Calculated properties

| Compound | Symmetry | Case | Functional | Remark | Result |
|---|---|---|---|---|---|
| zinc-blende SiGe | F-43m | - | PBE | - | theoretical smallest direct gap 1.369 eV |
| wurtzite BN | - | (0001) biaxial strain, ε = +2% | GFN1-xTB (tight binding) | - | energy relative to the unstrained cell 14.90 meV/atom; mean in-plane stress, positive in tension 19.37 GPa |
| GaS | - | sheet | PBEsol | - | mean electron effective mass 0.51 m_e |
| Ti2Sn2S5Te3 | Pm | - | LDA | doubtful: it includes the strain energy of another functional's geometry | formation energy -0.71 eV/atom |